Calculated properties

bis(1-dimethylamino-2-propoxo)nickel adsorbed on α-cristobalite SiO2(101) with 4.9 single silanols per nm², coverage 0.61 per nm², intact | r²SCAN+rVV10 | shortest hydrogen bond (O-H···O, from the surface's H to the acceptor) 1.54 Å | largest change in C-O bond length on adsorption 0.023 Å | largest change in Ni-O bond length on adsorption 0.020 Å | largest change in Ni-N bond length on adsorption 0.015 Å
RuO4 adsorbed on hydroxylated α-Al2O3(0001), with 15.3 bridging OH per nm², coverage 0.73 per nm², intact | r²SCAN+rVV10 (remark: the gap nearly closes, so it's sensitive to the cell and method) | shortest hydrogen bond (O-H···O, from the surface's H to the acceptor) 1.98 Å | largest change in Ru-O bond length on adsorption 0.013 Å
(3-aminopropyl)triethoxysilane adsorbed on TiN(111), with a full layer of O in the places of the next N, and H on one O in three, molecular adsorbate, areal density 0.62 nm⁻² | r²SCAN+rVV10 (remark: an idealized termination; at best metastable, as a reacted form is lower in r2SCAN+rVV10) | shortest hydrogen bond (O-H···N, from the surface's H to the acceptor) 1.42 Å | largest change in Si-O bond length on adsorption 0.021 Å | largest change in C-O bond length on adsorption 0.019 Å | largest change in Si-C bond length on adsorption -0.012 Å
O3 on GaN(0001) with 75% of top Ga sites capped by NH2 and 25% by NH3, molecular adsorbate, areal density 0.95 nm⁻² | r²SCAN+rVV10 (remark: the slab has an unscreened polarization field; at best metastable, as a reacted form is lower in r2SCAN+rVV10) | shortest hydrogen bond (N-H···O, from the surface's H to the acceptor) 2.17 Å | largest change in O-O bond length on adsorption 0.028 Å
CF3COOH adsorbed on 4H-SiC(0001), with one OH on each top Si atom, coverage 1.02 per nm², intact | r²SCAN+rVV10 (remark: an idealized termination) | shortest hydrogen bond (O-H···O, from the adsorbate's H to the acceptor) 1.58 Å | largest change in O-H bond length on adsorption 0.041 Å | largest change in C-O bond length on adsorption -0.026 Å | largest change in C-F bond length on adsorption 0.007 Å
SiHCl3 on OH/H-terminated Si(100)-(2×1), one of each per dimer, with the OH groups all on one side of the dimer row, molecular adsorbate, areal density 0.85 nm⁻² | r²SCAN+rVV10 (remark: at best metastable, as a reacted form is lower in r2SCAN+rVV10) | shortest hydrogen bond (O-H···Cl, from the surface's H to the acceptor) 2.41 Å | largest change in Si-Cl bond length on adsorption 0.018 Å | largest change in Si-H bond length on adsorption -0.003 Å
XeF2 adsorption complex on hydroxylated rutile SnO2(110) (4.7 terminal OH/nm², 4.7 bridging OH/nm²), molecular adsorbate, areal density 0.78 nm⁻² | r²SCAN+rVV10 | shortest hydrogen bond (O-H···F, from the surface's H to the acceptor) 1.94 Å | largest change in Xe-F bond length on adsorption 0.014 Å
SiMe3(OMe) adsorbed on hydroxylated anatase TiO2(001), with 4.7 terminal OH per nm², coverage 0.78 per nm², intact | r²SCAN+rVV10 (remark: the real surface's reconstruction is left out) | shortest hydrogen bond (O-H···O, from the surface's H to the acceptor) 1.59 Å | largest change in Si-O bond length on adsorption 0.029 Å | largest change in C-O bond length on adsorption 0.016 Å
atomic F adsorbed on AlN(0001), with NH2 on three in four of the top Al atoms and NH3 on the rest, areal density of adsorbates: 1.00 nm⁻² | r²SCAN+rVV10 (remark: the slab has an unscreened polarization field) | shortest hydrogen bond (N-H···F, from the surface's H to the acceptor) 1.45 Å
HNEt2 adsorbed on β-Si3N4(0001) with 6.0 NH2 and 6.0 NH per nm², coverage 0.67 per nm², intact | r²SCAN+rVV10 | shortest hydrogen bond (N-H···N, from the surface's H to the acceptor) 2.09 Å
Mo(CO)6 on an a-InGaZnO4 surface with an OH density of 6.9 nm⁻², molecular adsorbate, areal density 0.86 nm⁻² | r²SCAN+rVV10 (remark: one small patch, and a learned potential made the glass; the surface is metastable, as it has a lower form) | shortest hydrogen bond (O-H···O, from the surface's H to the acceptor) 2.21 Å | largest change in Mo-C bond length on adsorption 0.024 Å